Simulation summary

Hg<sub>3</sub>Zn<sub>2</sub>Se<sub>5</sub> (mercury zinc selenide) (Cm, monoclinic), +2% strain applied along the [100] axis / PBEsol / atomic volume 26.3 Å³/atom
SrCaSe<sub>4</sub> (strontium calcium selenide) (P4/mmm, tetragonal) / SevenNet-l3i5 (machine-learned potential) / ΔE vs. C2/m order 6.911 meV atom⁻¹
Zr2Ni4ZnAl (P-3m1) / HSE06 / electronic density of states near the Fermi level (within about 0.2 eV) 0.554 states/eV per atom
Sr<sub>2</sub>RhCoN (strontium rhodium cobalt nitride) (P4/mmm, tetragonal) / r2SCAN / electronic density of states near the Fermi level (within about 0.2 eV) 0.397 states/eV per atom / spin polarization near E<sub>F</sub> -2.05 % / isotropic shear modulus μ (Hill approximation) 35.50 GPa / E<sub>VRH</sub> 90.66 GPa / C<sub>11</sub> 108.5 GPa / C<sub>12</sub> 21.24 GPa